First-principles data

the surface reaction NO(ads) → N(ads) + O(ads) on Ru(0001) was studied in RPBE//rev-vdW-DF2, where its activation barrier relative to the adsorbed reactant equals 1.10 eV.